DFT results

F_i in amorphous InGaZnO₄ with a low mass density of 4.75 g/cm³, fluoride site in the -1 state, F bound to 2 Zn (2.00, 2.07 Å), E_F at the CB edge, ref. ½F₂ by DD-PBE0 (remark: a learned potential made the glass; not checked against measurements; one site in one model) → formation energy of the defect in the -1 charge state -4.00 eV
MoO2(C2H5)F adsorbed on Mo(110) by optB88-vdW//rev-vdW-DF2 (remark: the same calculation in rev-vdW-DF2 missed its lab check; some starts fell apart, so it may be short-lived) → ΔE_f (vs. Mo(s), CH₄(g), HF(g), H₂O(g), H₂(g)) -2.84 eV
SiH2OC(CF3)(CHC(CF3)(O)) adsorbed on Rh(211) by r2SCAN+rVV10//rev-vdW-DF2 (remark: the same calculation in rev-vdW-DF2 missed its lab check; some starts fell apart, so it may be short-lived; the slab's lower magnetic state isn't used) → ΔE_f (references: H₂O(g), CH₄(g), SiH₄(g), HF(g), H₂(g)) 6.08 eV
PO adsorbed on the Ir(211) surface by r2SCAN+rVV10//rev-vdW-DF2 (remark: the same calculation in rev-vdW-DF2 missed its lab check) → formation energy relative to H₂O(g), PH₃(g) and H₂(g) -2.91 eV